DFT results

## amorphous In-Ga mixed oxide with a molar In-to-Ga ratio of 1:2, metal with the most spin at an O vacancy holding one H (charge 0; with one electron trapped on metals)
r2SCAN meta-GGA results
remark: not checked against measurements; a learned potential made the glass; this method's Ga and In couplings were 30 to 70% too small in two measured radicals; the isotropic part lacks core polarization; such forms are almost never the stable ones; some sites may ionize in a larger cell
isotropic ¹¹⁵In hyperfine coupling, mean over 8 sites where that is In: 5376 MHz
isotropic ¹¹⁵In HFCC (minimum over 8 sites with In as that atom): 2530 MHz
¹¹⁵In isotropic hyperfine constant A<sub>iso</sub> (highest of the 8 sites at which that atom is In): 8751 MHz
1σ spread of ¹¹⁵In A<sub>iso</sub> over 8 sites where that metal is In: 2374 MHz

## TiSi2 [Cmcm], interstitial N next to a vacancy of Si, vacancy on the 4c Si site whose nearest neighbor is Si at 2.38 Å
RPBE + defect scattering theory results
remark: not checked against measurements
average residual resistivity per at.% over crystal directions, dilute limit: 44.0 μΩ cm per at.%

## amorphous In-Ga-Zn-O (In:Ga:Zn = 10:1:1), In atom (neighbours O at 2.12, 2.14, 2.15, 2.18, 2.30 and 2.33 Å; nearest metal Zn at 2.93 Å; 3.96 Å from the defect) at an O vacancy (charge +2; the missing O was bonded to 4 In; nearest metals In at 2.1 Å, In at 2.2 Å, In at 2.5 Å, In at 2.7 Å and In at 3.0 Å)
LAK ΔSCF on r2SCAN geometries results
remark: not checked against measurements; a learned potential made the glass; includes a lasting rearrangement of the glass; without the cell's charged background, about 0.2 eV higher per unit of positive charge
In 3d core-level shift (CLS) from the mean In binding energy in the pristine film: -0.20 eV

## diamond cubic Si [Fd-3m], Ga on Si's site next to interstitial Fe, net spin 4 μB at charge +1 and 3 μB at charge 0
r2SCAN meta-GGA results
remark: the carrier changes its orbital on the way; such barriers missed their lab check, and real ones can be far lower
Marcus barrier for electron capture in charge state +1: 1.83 eV
classical hole-capture energy barrier from the crossing of the configuration-coordinate curves, initial charge 0: 0.01 eV
Marcus barrier for hole capture in charge state 0: 0.01 eV

## Ni interstitial in a-Al<sub>2</sub>SiO<sub>5</sub>, defect charge +2, E<sub>F</sub> at mid-gap, mean over cells (lowest-energy site in each)
r2SCAN+rVV10 on r2SCAN geometries results
remark: not checked against measurements; a learned potential made the glass
solution energy referenced to bulk Ni: 1.73 eV
formation energy with μ_Ni set to the energy of an isolated Ni atom: -3.12 eV

## the reaction NH2* + O* → NH* + OH* on Al/Cu-terminated θ-CuAl2(101)
r2SCAN+rVV10//rev-vdW-DF2 results
remark: the same calculation in rev-vdW-DF2 missed its lab check
activation barrier with respect to the separately adsorbed reactants: 1.56 eV

## wurtzite zinc oxide [P6<sub>3</sub>mc, No. 186], complex of a silver dopant on a zinc site and a silicon dopant on a zinc site, charge +2, spin 1/2, about C1 symmetry, nucleus: Zn with 4 O at 1.94 to 2.13 Å, 3.39 Å from the atom with the most spin
HSE06 hybrid DFT results
C<sub>Q</sub>(⁶⁷Zn): 21.6 MHz
quadrupolar asymmetry parameter η<sub>Q</sub>: 0.07
integrated spin magnetization in the atom's Voronoi volume: 0.004 electrons
s contribution to the site's PAW-sphere spin magnetisation: -0.002 electrons
d-projected spin magnetization within the atom's PAW sphere: 0.007 electrons

## gaseous CoCp(NCMe), name: (acetonitrile)(cyclopentadienyl)cobalt
ωB97M-V//ωB97X-D3(BJ) results
remark: not checked against measurements
anion vertical detachment energy: 0.89 eV